DFT results

compound & case & functional & nearest-neighbor Si-Zr distance (charge state -2) [Å] & Δr(Si) from the lattice site, q = -2 [Å] \\
\hline
ferroelectric orthorhombic ZrO2 & Si-for-O substitution, Wyckoff 4a site, coordinated by 3 Zr and 1 O, mean neighbour distance 2.23 Å & DD-RSH-CAM & 2.43 & 0.85 \\